DFT results

hydrogenated amorphous silicon carbon nitride (SiCN:H) with 21 at.% H (model composition Si₄₆N₃₂C₂₆H₂₈), reaction Si-H + H2 → Si-H + H2 of one molecule with one Si-H bond, one site selected as typical, initial bond length 1.46 Å, attacked Si linked to 1 H and 3 N, leaving-group H to 1 Si | r2SCAN+rVV10 (remark: the glass is a bond-switching model; this glass's gap and easiest reactions may be those of defects; an exchange, so it measures only a rearrangement of the glass) | reaction zero-point correction ΔZPE (vs. free gas and empty glass, by-product outgassed): 0.00 eV